First-principles data

compound; symmetry; system; method; remark; result
magnesium calcium telluride (MgCaTe2); #123; -; PBEsol; without LO-TO splitting; maximum zone-center phonon frequency (no LO-TO splitting) 200 cm-1
Cu2CdSnSe3Te; Cm; -; LDA; -; average volume per atom 24.8 Å^3/atom
cesium potassium calcium arsenide (CsKCa2As2); #99; -; r2SCAN; -; average volume per atom 35.5 Å^3/atom
Na3TeF; Pm-3m; +2.4% uniaxial strain along [111]; r²SCAN+D4; -; theoretical VBM–CBM gap 3.00 eV